Computed values

| Compound | Space group | Theory | net magnetization [μ_B/atom] |
|---|---|---|---|
| tetragonal SrCs2F4 | No. 139 | r²SCAN | 0.0 |